DFT results

Ta₂WAl (P4/mmm, #123) by DFT (r2SCAN) → density 14.14 g/cm³, mean distance to the nearest neighbour 2.797 Å, lattice constant a 3.338 Å, lattice constant c 6.036 Å, mean distance from the Ta site to its 14 nearest neighbours 2.986 Å
GaAlTe₂ (P6̄m2, #187) by r²SCAN+D3(BJ) → lattice constant a 4.075 Å, lattice constant c 17.12 Å, density 4.746 g/cm³, mean distance to the nearest neighbour 2.579 Å
RbKNaAgF₆ (F4̄3m, #216) by SevenNet-0 (machine-learned potential) → bulk modulus 31 GPa
Zn₃PrBi₂ (P3̄m1, #164) by MACE-MPA-0 (machine-learned potential) → bulk modulus 50 GPa
Ag₂CdMg₃Ga₂S₈ (P1, #1), at p = 8 GPa by DFT (r2SCAN) → lattice constant a 6.328 Å, lattice constant b 6.529 Å, lattice constant c 7.845 Å, density 4.083 g/cm³, mean distance to the nearest neighbour 2.291 Å, mean distance from the Mg site to its 4 nearest neighbours 2.360 Å
Sc₂Se₃ (scandium(III) selenide) (Fddd, #70), under uniaxial strain of +3% in the [001] direction, other dimensions fixed by DFT-LDA (remark: doubtful) → mean electron effective mass 0.44 m_e
Ta₄Ga₃Al (Pmm2, #25), under uniaxial strain of +0.5% in the [001] direction by hybrid DFT (HSE06) → density of states within about 0.2 eV of the Fermi level 0.199 states/eV per atom, energy relative to the unstrained cell 0.285 meV/atom, uniaxial stress, positive in tension 1.207 GPa
W₈SiC₃ (R3̄m, #166) by DFT (r2SCAN) → formation energy 0.33 eV/atom
AlAgF6 (R-3) by DFT (PBEsol) (remark: doubtful: a missing or small moment may come from starting with too little spin, or none) → formation energy -2.15 eV/atom
Mg₂CdZn₂Se₅ (I4̄m2, #119) by B3PW91 → theoretical smallest direct gap 2.930 eV
Ga2SSeTe (Cm) by DFT (r2SCAN) → volume 26.6 Å³/atom
PbCu₃S₂Se₂ (Fmm2, #42) by DFT-LDA → density of states within about 0.2 eV of the Fermi level 0.537 states/eV per atom